First-principles data

| compound | symmetry | case | functional | frequency at 50% cumulative lattice thermal conductivity [cm-1] | frequency at 90% cumulative lattice thermal conductivity [cm-1] |
|---|---|---|---|---|---|
| orthorhombic Gd₂CuO₄ | Cmce, orthorhombic | evaluated at temperature T = 600 K | r2SCAN | 71 | 425 |
| HfP2Se6 | R3 | at 600 K | r2SCAN+rVV10 | 29 | 56 |
| monoclinic Li₂Co(SO₄)₂ | - | evaluated at temperature T = 300 K | r2SCAN+U | 66 | 161 |
| orthorhombic LiAlSe₂ | Pna2₁, orthorhombic | evaluated at temperature T = 600 K | r2SCAN | 37 | 98 |
| monoclinic BaAl₄O₇ | C2/c, monoclinic | evaluated at temperature T = 600 K | r2SCAN | 62 | 435 |
| Ni | - | evaluated at temperature T = 300 K | r2SCAN | 174 | 233 |
| triclinic Mg₄TiN₄ | P1̄, triclinic | evaluated at temperature T = 600 K | r2SCAN | 106 | 271 |
| BaCaZnSb2 | Cmc21 | at 600 K | r2SCAN+rVV10 | 41 | 110 |
| monazite SmPO₄ | - | evaluated at temperature T = 300 K | r2SCAN | 62 | 210 |
| MgCd3Te4 | P-43m | at 300 K | r2SCAN+rVV10 | 22 | 54 |
| rhombohedral Zn₂MnAl₃S₈ | R3̄m, rhombohedral | evaluated at temperature T = 300 K | r2SCAN | 59 | 169 |
| monoclinic Sn₃O₄ | P2₁/c, monoclinic | evaluated at temperature T = 300 K | r2SCAN+rVV10 | 43 | 131 |
| orthorhombic LaMg₂NbN₄ | Pmn2₁, orthorhombic | evaluated at temperature T = 300 K | r2SCAN | 52 | 216 |
| tetragonal CdGa₂SnAs₄ | I4̄2m, tetragonal | evaluated at temperature T = 300 K | r2SCAN+rVV10 | 37 | 103 |
| trigonal Ca₂Ga₂Se₂S₃ | P3̄m1, trigonal | evaluated at temperature T = 600 K | r2SCAN+rVV10 | 63 | 122 |
| pseudowollastonite-type BaGeO₃ | C2/c, monoclinic | evaluated at temperature T = 300 K | r2SCAN | 41 | 112 |
| orthorhombic Ba₂ScInS₅ | Cmc2₁, orthorhombic | evaluated at temperature T = 300 K | r2SCAN+rVV10 | 39 | 113 |
| post-perovskite CaRuO₃ | - | evaluated at temperature T = 600 K | r2SCAN | 121 | 403 |
| cubic NiO | Fm3̄m, cubic | evaluated at temperature T = 600 K | r2SCAN+U | 91 | 250 |
| tetragonal Zn₂GeSe₄ | I4̄2m, tetragonal | evaluated at temperature T = 600 K | r2SCAN | 38 | 70 |
| MgCdS2 | R3m | at 300 K | r2SCAN | 48 | 141 |
| monoclinic LiLaS₂ | P2₁/c, monoclinic | evaluated at temperature T = 300 K | r2SCAN | 41 | 88 |
| RhTe6I3 | R-3c | at 300 K | r2SCAN+rVV10 | 26 | 104 |
| monoclinic Cs₃AlGe₂O₇ | C2/c, monoclinic | evaluated at temperature T = 300 K | r2SCAN | 33 | 359 |